At the AM05 level, MnPtCu₂ [I4/mmm] (++− spin pattern) shows an electronic DOS in a window of about ±0.4 eV centered on the Fermi energy of 0.491 states/eV per atom, a spin polarization near EF of -7.88 %, a max. atomic spin moment ms of 3.568 μB and a ΔE vs. the calculation with initially parallel spins of 90.08 meV per Mn atom.
At the LAK level, PtSe₂O₈ [C2/m] shows a theoretical electronic band gap of 2.4 eV.